Simulation summary

With GGA-PBEsol, we obtain for RhCuAl2 (space group P4/mmm) an elastic Debye temperature of 455.3 K.
With PBEsol+D3(BJ), we obtain for 4H-SiC (space group P6$_{3}$mc) (P63mc starting geometry) an elastic Debye temperature of 1146 K. In experiments on it, the Debye temperature is 1300 K (4H, 300 K).